DFT results

HSE run on diamond cubic silicon (Fd3̄m, cubic), Hᵢ-Zn_Si, charge 0, spin 1/2, about C1 symmetry, nucleus: Si with 4 Si at 2.35 to 2.36 Å, 3.76 Å from the atom with the most spin (remark: probably depends on the cell's size) finished: spin-up minus spin-down electron count in the atom's Voronoi cell = 0.025 electrons, s-orbital spin population in the atom's PAW sphere = 0.001 electrons, p-projected spin magnetization within the atom's PAW sphere = 0.011 electrons, integrated d spin density inside the atomic PAW sphere = 0.001 electrons
DD-PBE0 on HSE06 geometries run on 4H-silicon carbide, V_Si-V_C, 4H polytype, charge 0, spin 1, on the hexagonal site of Si and the quasi-cubic site of C, about Cs symmetry, nucleus: Si with 4 C at 1.83 to 1.91 Å, 1.83 Å from the atom with the most spin, mean of 2 alike, the 3rd highest in isotropic coupling's size of 3 such (remark: the ground state is unsure) finished: spin-up minus spin-down electron count in the atom's Voronoi cell = 0.012 electrons
DD-PBE0 on HSE06 geometries run on monoclinic hafnium oxide (P2₁/c, monoclinic), F_O-Al_Hf, charge +1, spin 1/2, on the O site with 3 Hf at a mean 2.08 Å, about C1 symmetry, nucleus: Hf with 6 O at 2.02 to 2.23 Å and 1 F at 2.21 Å, 2.19 Å from the atom with the most spin (remark: a lower, rearranged state exists) finished: spin-up minus spin-down electron count in the atom's Voronoi cell = -0.005 electrons